Calculated properties

We ran r²SCAN on SrCaAgSi₃ in Fmmm, no. 69 and found that its density of states at the Fermi energy is 0.14 per eV per atom.
When Mg2AuGe in Pmmn is calculated with r²SCAN, the ρλ along the worst axis is 19.0 ×10⁻¹⁶ Ω m².
We ran r2SCAN+rVV10 on Cs₂Rb₂OI₂ in I4/mmm, no. 139 and found that its NN Cs–O separation is 2.76 angstrom, its NN Rb–O separation is 2.80 angstrom and its NN Rb–I separation is 3.78 angstrom.
When WFeIr2 in Pmmm is calculated with r²SCAN, the Fermi-level DOS including spin-orbit effects is 0.61 per eV per atom and the SOC-corrected cohesive energy is 6.47 eV/atom.
When Ca3Ag2In4 in C2/m is calculated with r²SCAN, the hyperbolic bandwidth is 0.06 eV and the mean imaginary part of the interband dielectric function from 800 to 2500 nm is 27.
When Pb3Sb2Te2S4 in R-3m is calculated with r2SCAN+rVV10, the NN Sb–S separation is 2.94 angstrom, the NN Pb–S separation is 2.96 angstrom and the NN Sb–Te separation is 2.97 angstrom.
We ran r²SCAN on La₁₅GdO₂₄ in C2, no. 5 and found that its K/G is 2.78, its longitudinal wave speed cL is 5.45 km/s, its shear wave velocity is 2.69 km/s, its mean sound speed is 3.02 km/s, its T_Debye is 341 K and its minimum lattice thermal conductivity is 0.87 W/mK.
We ran r2SCAN + SOC on Li₂Sc₂NiPdPb₂ in P4̄m2, no. 115 and found that its spin-orbit-induced spin splitting in the valence band is 18 meV, its conduction-band spin splitting Δc is 8 meV and its SOC-induced spin-splitting parameter α (conduction band) is 0.14 eV Å.
When Li₂TaNbSe₄ in P6̄m2, no. 187 is calculated with r²SCAN, the convex hull distance ΔE_hull is 0.0 meV atom⁻¹, the energy of cohesion is 4.65 eV/atom, the ρ_calc is 6.92 g/cm3 and the formation enthalpy with spin-orbit coupling is -1.192 eV/atom.
We ran r²SCAN on Ca₂Ni₃RhSi₄ in P4̄m2, no. 115 and found that its ωp is 4.35 eV, its r.m.s. Fermi speed is 5.44 ×10⁵ m/s, its interconnect figure of merit ρλ is 14.5 ×10⁻¹⁶ Ω m², its lowest plasma frequency ωp is 2.71 eV, its largest principal plasma frequency is 4.98 eV and its ρλ along the most favorable axis is 11.0 ×10⁻¹⁶ Ω m².
When Sr₂MgRuO₆ in Fm3̄m, no. 225 is calculated with r²SCAN, the μ0M is 0.19 T and the spin polarisation at the Fermi level is 100 %.
When Sc₂VInN in P4/mmm, no. 123 is calculated with r²SCAN, the principal EFG component Vzz at the Sc site is -6.74 ×10²¹ V/m², the Sc-site field-gradient asymmetry parameter is 0.22, the magnitude of the Sc quadrupole coupling constant is 35.8 MHz, the highest nuclear quadrupole resonance frequency of scandium is 7.65 MHz, the principal EFG component Vzz at the V site is -9.16 ×10²¹ V/m² and the V-site field-gradient asymmetry parameter is 0.00.
When Ba₃Si₆O₉N₄ in P3, no. 143 is calculated with HSE06, the computed energy band gap is 6.0 eV.
We ran r²SCAN on Ca₂Pd₃CuSn₄ in P4̄m2, no. 115 and found that its colour parameter L* is 83, its color coordinate a* is -2, its CIE b* is 21 and its C*ab is 21.
We ran r²SCAN on Fe₅Pt₄Au in P4/mmm, no. 123 and found that its Re(ε) at 633 nm is 0.06 and its ε″(633 nm) is 26.
When Sr(OH)₂·H₂O in Pmc2₁, no. 26 is calculated with r2SCAN+rVV10, the average Bader charge of Sr is 1.65 e, the average Bader charge of O is -1.32 e and the average Bader charge of H is 0.58 e.